When a surface Cu atom (bonded to 9 Cu, and to 2 Al of the adsorbate; 0.1 Å above the adsorbate-free surface's top heavy atom) beside reacted Al2Cl6 (split into Al2Cl5 (on Cu) and Cl (on Cu)) on bare Cu(111) (coverage 1.14 per nm²) is calculated with r²SCAN ΔSCF on r²SCAN+rVV10 geometries (remark: its lab check passed, but had no case like this; other products may be lower), the core-level Cu 2p3/2 binding energy (from the Fermi level, calibrated to one measured line) is 933.21 eV, the core-level Cu 2p3/2 binding-energy shift (relative to the substrate's own line) is 0.41 eV, the initial-state part of the Cu 2p3/2 shift (relative to the substrate's own line) is 0.60 eV and the final-state (screening) part of the Cu 2p3/2 shift (relative to the substrate's own line) is -0.19 eV.